Computed values

formula & functional & smallest cross-interface atomic separation [Å] & interface dipole [eV] \\
\hline
Fm-3m Ag(111) on P-31m CdAs2O6(10-10) & r2SCAN+rVV10 & 2.23 & -1.64 \\
Y$_3$TaO$_7$(110) covered by Ti(0001), coincidence cell 2 & r2SCAN+rVV10 & 2.03 & 2.59 \\
Fm-3m Co2MnGe(100) on P4/nmm PrOCl(001) & r2SCAN+rVV10 & 2.43 & -0.0741 \\
SrMg$_2$As$_2$(0001) covered by Y$_3$Ge$_4$(001) & r2SCAN+rVV10 & 2.64 & -0.0834 \\
AgInO$_2$(01$\bar{1}$2) covered by LaMg$_3$(100) & r2SCAN+rVV10 & 1.89 & -1.06 \\
MgAl$_2$O$_4$(111) covered by MoP(0001) & r2SCAN+rVV10 & 2.30 & 3.21 \\
Sr$_3$P$_2$O$_8$(0001) covered by W$_5$Si$_3$(101) & r2SCAN+rVV10 & 2.03 & 3.16 \\
P63/mmc V2GaC(0001) on P-4m2 AlInP2(100) [zincblende (110)] & r2SCAN+rVV10 & 2.30 & 0.596 \\
cubic LaAlO$_3$(110) covered by Sc$_3$InN(110) & r2SCAN+rVV10 & 2.01 & 0.0658 \\
NiF$_2$(110) covered by Ni$_2$Si(101) & r2SCAN+rVV10 & 1.74 & -0.790 \\
Ge(100) covered by NbFeSb(110), coincidence cell 2 & r2SCAN+rVV10 & 2.29 & -0.692 \\
Ta$_2$O$_5$(100) covered by NbAs$_2$(001) & r2SCAN+rVV10 & 2.11 & -0.597 \\
LaGaO$_3$(100) covered by Ag(110) & r2SCAN+rVV10 & 2.36 & 0.350 \\
Fm-3m Ag(111) on I-42m Cu2ZnGeS4(103) & r2SCAN+rVV10 & 2.48 & -0.679 \\
SnS$_2$(0001) covered by Mg(0001) & r2SCAN+rVV10 & 2.38 & -1.39 \\
tetragonal ZrO$_2$(100) covered by Sn(110), coincidence cell 2 & r2SCAN+rVV10 & 2.21 & 1.34 \\